Computed values

r2SCAN run on ZnMn2C (R-3m) finished: calculated density = 6.88 g/cm³, energy relative to the most stable decomposition products = 28 meV atom⁻¹, E_coh = 3.96 eV per atom, DOS(EF) = 0.48 per eV per atom
r2SCAN+U run on ramsdellite MnO2 finished: calculated density = 4.83 g/cm³; vs measured: density 4.84 g/cm³ (ramsdellite, calculated from X-ray cell)
HSE06 run on Cd6TeSe5 (P3m1) finished: calculated bandgap = 0.85 eV
r2SCAN run on Cs4TeS5 (P21/m) finished: formation enthalpy = -0.94 eV per atom
r2SCAN run on AlPt2Mn2 (I4/mmm) finished: formation enthalpy = -0.71 eV per atom
r2SCAN run on sinhalite (AlMgBO4) finished: calculated density = 3.47 g/cm³, energy relative to the most stable decomposition products = -8 meV atom⁻¹, E_coh = 6.28 eV per atom; vs measured: density 3.49 g/cm³ (sinhalite)
r2SCAN run on LiZn2ScS4 (P-3m1) finished: calculated density = 3.40 g/cm³, energy relative to the most stable decomposition products = 51 meV atom⁻¹, E_coh = 4.00 eV per atom
r2SCAN+U run on CrHoO4 (I41/a) finished: compression modulus = 165 GPa
r2SCAN run on K3NaAg4N4O12F4 (Pm), (100) surface finished: surface energy σ = 0.25 J/m²
r2SCAN run on Ca2SiO4 (Pbam) finished: formation enthalpy = -3.03 eV per atom; vs measured: Ca2SiO4 (β, P21/c): formation enthalpy -538 kcal/mol, or -3.333 eV/atom (single crystal, 298 K)
r2SCAN run on Ti4B2N (R-3m) (remark: the magnetic order is undecided) finished: total magnetic moment per atom = 0.07 μ_B/atom
r2SCAN run on NiCoMg (Imma), (211) surface finished: surface energy σ = 1.83 J/m²